2H-PbI2, V_Pb×, -3% biaxial (0001) strain, 27-atom supercell, Pb-rich conditions / MACE-MPA-0 (machine-learned potential) (remark: doubtful: it includes the strain energy of another functional's geometry) / defect formation energy: 2.44 eV